compound, space group, functional, heat of formation [eV atom⁻¹]
Ag3SCl, R3, r2SCAN+rVV10, -0.31
KAl(SeO4)2, P-3, r2SCAN, -1.50
Li2AlTeI3, Cm, r2SCAN+rVV10, -1.02
LuTeCl, Pmmn, r2SCAN+D4, -1.99
K3CuAu2As2, C2/m, r2SCAN+rVV10, -0.50
NaNb3O8, Cm, r2SCAN, -2.81
TlIF6, R-3, r2SCAN+rVV10, -1.75
RbAu(IO3)4, P1, r2SCAN, -0.45